| compound | system | theory | remark | result |
|---|---|---|---|---|
| bare Ag(111) | ordered monolayer of the phosphonic acid C4H11O3P (R-PO(OH)2 → RPO3* + H2, R = butyl), 4.63 molecules per nm², 1 per cell | BEEF-vdW on rev-vdW-DF2 geometries | this kind of calculation missed its lab check; such changes were mostly too negative | change in work function on coating 0.74 eV |
| clean TiN(100) surface | ordered monolayer of the alcohol C8H18O (R-OH → RO* + ½ H2, R = octyl), 3.74 molecules/nm², 1 per cell | rev-vdW-DF2 | this kind of calculation missed its lab check; such changes were mostly too negative | change in work function on coating 0.01 eV |
| clean MgO(100) surface | ordered monolayer of the thiol C6H6S (R-SH → RS* + H*, R = phenyl, H* on a surface anion), 3.79 molecules/nm², 2 per cell | rev-vdW-DF2 | this kind of calculation missed its lab check; such changes were mostly too negative; protons moved, so the layer isn't quite the equation's product | change in work function on coating (the step in the vacuum level, with no band bending) 0.75 eV |
| unmodified iridium (111) | ordered monolayer of the phosphonic acid C6H2F5O3P (R-PO(OH)2 → RPO3H* + ½ H2, R = pentafluorophenyl), 2.62 molecules/nm², 1 per cell | r2SCAN+rVV10 on rev-vdW-DF2 geometries | this kind of calculation missed its lab check; such changes were mostly too negative | change in work function on coating -0.69 eV |
| clean RuAl(110) surface | ordered monolayer of the carboxylic acid C7HF5O2 (R-COOH → RCOO* + ½ H2, R = pentafluorophenyl), 2.66 molecules/nm², 1 per cell | BEEF-vdW on rev-vdW-DF2 geometries | this kind of calculation missed its lab check; r2SCAN+rVV10's magnetism here may be an artefact; such changes were mostly too negative | change in work function on coating 0.41 eV |
| bare rutile TiO2(110) | ordered monolayer of the carboxylic acid C12H25NO2 (R-COOH → RCOO* + H*, R = 11-aminoundecyl, H* on a surface anion), 3.49 molecules per nm², 2 per cell | r2SCAN+rVV10 on rev-vdW-DF2 geometries | this kind of calculation missed its lab check; sensitive to the slab's thickness; such changes were mostly too negative; protons moved, so the layer isn't quite the equation's product | change in work function on coating (the step in the vacuum level, with no band bending) -2.54 eV |
| clean β-Ga2O3(010) | ordered monolayer of the phosphonic acid C12H27O3P (R-PO(OH)2 → RPO3H* + H*, R = dodecyl, H* on a surface anion), 2.91 molecules/nm², 2 per cell | r2SCAN+rVV10 on rev-vdW-DF2 geometries | this kind of calculation missed its lab check; such changes were mostly too negative; protons moved, so the layer isn't quite the equation's product; includes a rearrangement of the surface | change in work function on coating (the step in the vacuum level, with no band bending) -0.84 eV |